DFT results

Within vdW-DF3-opt1, orthorhombic B3NP2 in Cmcm, No. 63 (remark: doubtful: the cell and its end members may not have kept one structure) is found to have a formation energy referenced to the P63/mmc phases of BN and BP of 131.9 meV atom⁻¹.
B3PN2 in Cmcm was studied in r²SCAN (remark: doubtful: it includes the strain energy of another functional's geometry), where its formation energy referenced to the P63/mmc phases of BN and BP equals 287.3 meV atom⁻¹.